Simulation summary

TaN (P-6m2), K dopant on a Ta site, Δμi ≤ 0 and vacancy E_f ≥ 0 as the only bounds on the rich limits, no limits from other compounds by optB86b-vdW on r2SCAN geometries (remark: not checked against measurements; a structure wasn't relaxed in its final electronic state) → solution energy (Ta-rich, K from bulk K) 6.81 eV, solution energy (N-rich, K from bulk K) 4.14 eV
ZrN (Fm-3m), Ca dopant on a Zr site, Δμi ≤ 0 and vacancy E_f ≥ 0 as the only bounds on the rich limits, no limits from other compounds by RPBE on r2SCAN geometries (remark: not checked against measurements) → solution energy (Zr-rich, Ca from bulk Ca) 0.50 eV, solution energy (N-rich, Ca from bulk Ca) -1.47 eV
Pd2Si (P-62m), interstitial Cl, most stable site, Cl next to 9 Pd and 2 Si, host Si displaced off the lattice sites, Cl taken from Cl2 gas by RPBE on rescaled r2SCAN geometries (remark: not checked against measurements) → solution energy (without zero-point energy) 2.40 eV, solution energy (with zero-point energy from r2SCAN) 2.42 eV
single interstitial Ta atom in a-InGaZnO4, net charge +5, Fermi energy at midgap, cell average over ground-state sites by DD-PBE0 on r2SCAN geometries (remark: not checked against measurements; a learned potential made the glass) → solution energy (against a free Ta atom) -17.53 eV
AlTiN2 (I4_1/amd), Ir dopant on an Al site, ordered alloy by RPBE on r2SCAN geometries (remark: not checked against measurements) → solution energy (against bulk Ir and bulk Al) 4.72 eV
single interstitial Ru atom in a-GeO2, defect charge 0, energetically preferred site of each cell, arithmetic mean over cells by r2SCAN+rVV10 on r2SCAN geometries (remark: not checked against measurements; a learned potential made the glass) → solution energy (against bulk Ru) 2.58 eV, solution energy (against a free Ru atom) -4.09 eV
NbN (P-6m2), Os dopant on a Nb site by RPBE on r2SCAN geometries (remark: not checked against measurements) → solution energy (against bulk Os and bulk Nb) 4.36 eV
single interstitial Mo atom in a-MgSiO3, net charge +1, Fermi energy at midgap, cell average over ground-state sites by DD-PBE0 on r2SCAN geometries (remark: not checked against measurements; a learned potential made the glass; the glass settled further in some cells) → solution energy (against a free Mo atom) -2.80 eV
AlTi2N (P6_3/mmc), Fe dopant on a Ti site by PBEsol on r2SCAN geometries (remark: not checked against measurements) → solution energy (against bulk Fe and bulk Ti) 2.44 eV
AlV2C (P6_3/mmc), Na in an interstitial position by r2SCAN (remark: not checked against measurements) → solution energy (against bulk Na) 6.41 eV
W (Pm-3n), K on a lattice site, most stable of the symmetry-inequivalent sites by r2SCAN (remark: not checked against measurements) → solution energy (against bulk K) 8.18 eV
single interstitial Co atom in a-TiSi2O6, net charge -1, Fermi energy at midgap, cell average over ground-state sites by r2SCAN+rVV10 on r2SCAN geometries (remark: not checked against measurements; a learned potential made the glass; charge or spin leaves the guest in some cells; an electronic state is unsure) → solution energy (against bulk Co) 3.61 eV, solution energy (against a free Co atom) -1.28 eV
AlTa2C (P6_3/mmc), Hf dopant on an Al site by RPBE on r2SCAN geometries (remark: not checked against measurements) → solution energy (against bulk Hf and bulk Al) 0.75 eV
Mo2C (Pbcn), Cd dopant on a C site by r2SCAN (remark: not checked against measurements) → solution energy (against bulk Cd and diamond) 7.85 eV
Mo3Al (Pm-3n), Os on Mo's site by PBEsol on r2SCAN geometries (remark: not checked against measurements) → solution energy (against bulk Os and bulk Mo) 0.30 eV
Al3Ru2 (I4/mmm), Na dopant on an Al site, most stable of the symmetry-inequivalent sites by r2SCAN (remark: not checked against measurements) → solution energy (against bulk Na and bulk Al) 3.72 eV
Al (Fm-3m), Rh on a lattice site by r2SCAN (remark: not checked against measurements) → solution energy (against bulk Rh) -2.14 eV
WC (P-6m2), Sn dopant on a W site by PBEsol on r2SCAN geometries (remark: not checked against measurements) → solution energy (against bulk Sn and bulk W) 5.89 eV
Al2Au (Fm-3m), In dopant on an Au site by optB86b-vdW on r2SCAN geometries (remark: not checked against measurements) → solution energy (against bulk In and bulk Au) 2.29 eV
TiSi2 (Cmcm), Re dopant on a Ti site by RPBE on r2SCAN geometries (remark: not checked against measurements) → solution energy (against bulk Re and bulk Ti) 2.26 eV
single interstitial Ru atom in a-TeO2, net charge -1, Fermi energy at midgap, cell average over ground-state sites by DD-PBE0 on r2SCAN geometries (remark: not checked against measurements; a learned potential made the glass) → solution energy (against a free Ru atom) -3.66 eV
Ni3Si (Pm-3m), Nb dopant on a Si site by RPBE on r2SCAN geometries (remark: not checked against measurements) → solution energy (against bulk Nb and bulk Si) 0.92 eV
Ti2N (P4_2/mnm), Ga dopant on a N site by PBEsol on r2SCAN geometries (remark: not checked against measurements) → solution energy (against bulk Ga and N2) 6.96 eV
VN (P-6m2), Ge on V's site by RPBE on r2SCAN geometries (remark: not checked against measurements) → solution energy (against bulk Ge and bulk V) 5.36 eV